{"formula": "Sn2PbSi5", "sg": "P-42m, tetragonal", "xc": "GGA-PBEsol", "frequency of the lowest Γ-point optical mode (negative values denote imaginary frequencies) [cm^-1]": 50.93}
{"formula": "V6Mo3Al2Zn", "sg": "Immm, orthorhombic", "xc": "HSE06 hybrid DFT", "frequency of the lowest Γ-point optical mode (negative values denote imaginary frequencies) [cm^-1]": 105.6}
{"formula": "Hf3NbPd8", "sg": "C2/m", "case": "on the lattice of NbV3Pd8", "xc": "r2SCAN meta-GGA", "frequency of the lowest Γ-point optical mode (negative values denote imaginary frequencies) [cm^-1]": 98.89}
{"formula": "VCo2Zn", "sg": "P4/mmm, tetragonal", "xc": "DFT-LDA", "frequency of the lowest Γ-point optical mode (negative values denote imaginary frequencies) [cm^-1]": 180.6}
{"formula": "MoIn4", "sg": "Im-3m, cubic", "xc": "GGA-PBEsol", "frequency of the lowest Γ-point optical mode (negative values denote imaginary frequencies) [cm^-1]": 32.37}
{"formula": "Sr4Ir4AlCdSi2", "sg": "I4mm, tetragonal", "xc": "r2SCAN meta-GGA", "frequency of the lowest Γ-point optical mode (negative values denote imaginary frequencies) [cm^-1]": 76.97}
{"formula": "Pt3Ni2Au", "sg": "P4/mmm", "case": "at 7.5 GPa", "xc": "r2SCAN meta-GGA", "remark": "doubtful", "frequency of the lowest Γ-point optical mode (negative values denote imaginary frequencies) [cm^-1]": 60.71}
{"formula": "In5AlSb6", "sg": "Pmm2", "xc": "PET-OMAD-S (machine-learned potential)", "frequency of the lowest Γ-point optical mode (negative values denote imaginary frequencies) [cm^-1]": 32.15, "direction-averaged lattice contribution to the thermal conductivity at 300 K [W m⁻¹ K⁻¹]": 7.365, "κl,avg (300 K, no isotope scattering) [W m⁻¹ K⁻¹]": 7.397}
{"formula": "SnGeSi6", "sg": "P-42m, tetragonal", "xc": "GGA-PBEsol", "frequency of the lowest Γ-point optical mode (negative values denote imaginary frequencies) [cm^-1]": 76.92}
{"formula": "CsLiMgS2", "sg": "C2/m", "xc": "HSE06 hybrid DFT", "frequency of the lowest Γ-point optical mode (negative values denote imaginary frequencies) [cm^-1]": 40.71}
{"formula": "Bi2Sb2S3Te3", "sg": "R-3m, rhombohedral", "case": "+4.5% shear strain between [1-100] and [0001]", "xc": "PET-MAD-S 1.6+D3(BJ) (machine-learned potential)", "frequency of the lowest Γ-point optical mode (negative values denote imaginary frequencies) [cm^-1]": 11.80}
{"formula": "LiCu3", "sg": "Pmm2", "xc": "GGA-PBEsol", "frequency of the lowest Γ-point optical mode (negative values denote imaginary frequencies) [cm^-1]": 98.39, "electron-phonon coupling parameter": 0.219, "conduction-electron mean free path at 300 K [nm]": 20.58}
{"formula": "Te4AsP3Se2", "sg": "Cm, monoclinic", "xc": "r2SCAN+D3(BJ)", "frequency of the lowest Γ-point optical mode (negative values denote imaginary frequencies) [cm^-1]": 42.63}
{"formula": "CdSn2I6", "sg": "C2/m, monoclinic", "case": "-1% uniaxial strain along [100]", "xc": "rVV10", "frequency of the lowest Γ-point optical mode (negative values denote imaginary frequencies) [cm^-1]": 18.47}
{"formula": "SrCaBr2", "sg": "R-3m, rhombohedral", "case": "+3% uniaxial strain along [1-100]", "xc": "HSE06 hybrid DFT", "frequency of the lowest Γ-point optical mode (negative values denote imaginary frequencies) [cm^-1]": 27.51}
{"formula": "SrCu2Al9", "sg": "P6/mmm, hexagonal", "xc": "MACE-MPA-0 (machine-learned potential)", "frequency of the lowest Γ-point optical mode (negative values denote imaginary frequencies) [cm^-1]": -43.74}
{"formula": "Na2BaSrAs2", "sg": "P-4m2, tetragonal", "xc": "GGA-PBEsol", "frequency of the lowest Γ-point optical mode (negative values denote imaginary frequencies) [cm^-1]": 61.65}
{"formula": "YSi2", "sg": "P6/mmm, hexagonal", "xc": "rev-vdW-DF2", "frequency of the lowest Γ-point optical mode (negative values denote imaginary frequencies) [cm^-1]": 124.9}
{"formula": "Sb2S2Se", "sg": "R-3m", "case": "-1.5% biaxial strain in the (0001) plane", "xc": "HSE06+D3", "frequency of the lowest Γ-point optical mode (negative values denote imaginary frequencies) [cm^-1]": 56.73}
{"formula": "CSi3", "sg": "P3m1", "xc": "GGA-PBEsol", "frequency of the lowest Γ-point optical mode (negative values denote imaginary frequencies) [cm^-1]": 66.96}
{"formula": "CaLiZrIn", "sg": "F-43m, cubic", "xc": "GGA-PBEsol", "frequency of the lowest Γ-point optical mode (negative values denote imaginary frequencies) [cm^-1]": 127.4}
{"formula": "tetra-auricupride (AuCu)", "case": "+1% uniaxial strain along [100]", "xc": "GGA-PBEsol", "frequency of the lowest Γ-point optical mode (negative values denote imaginary frequencies) [cm^-1]": 142.9}
{"formula": "BaAgZn2", "sg": "R-3m", "xc": "r2SCAN meta-GGA", "frequency of the lowest Γ-point optical mode (negative values denote imaginary frequencies) [cm^-1]": 46.48, "phonon-limited basal-plane resistivity at 300 K [μΩ cm]": 32.53, "phonon-induced electrical resistivity in the c direction at 300 K [μΩ cm]": 102.7, "electron-phonon coupling parameter": 0.858, "conduction-electron mean free path at 300 K [nm]": 3.650}
{"formula": "HfNiCuAl", "sg": "F-43m", "xc": "GGA-PBEsol", "frequency of the lowest Γ-point optical mode (negative values denote imaginary frequencies) [cm^-1]": 129.9}